Within r²SCAN+rVV10, LiScHf₃Te₄Se₄ in P3m1 is found to have a volume of 27 Å³/atom.